Calculated properties

r2SCAN on HSE06 geometries gives substitutional S on the N site complexed with a B vacancy in boron nitride (BN) (F-43m) (charge +1, spin 1/2, about Cs symmetry, nucleus: B with 4 N at 1.53 to 1.56 Å, 1.53 Å from the atom with the most spin, mean of 2 alike) (remark: may be spin-contaminated) a quadrupole coupling eQVzz/h of ¹¹B of -0.21 MHz and a net spin on the atom (in its Voronoi cell) of -0.009 electrons.